First-principles data

| Compound | Case | Method | Remark | Activation barrier (from the adsorbed state) [eV] | Transition-state energy (relative to the separated reactants) [eV] | Reverse barrier [eV] |
|---|---|---|---|---|---|---|
| H-covered Si(110) with one adatom bound to each topmost Si | etch step (*Si)(*SiH)SiCl2 + HCl(g) → (*SiH)SiCl3 + *SiH (HCl breaking the Si-Si back bond; once the site has reacted with 1 HCl), 1.25 nm² cell | r2SCAN+rVV10 | this method missed its lab check on barriers | 1.62 | 1.37 | 3.38 |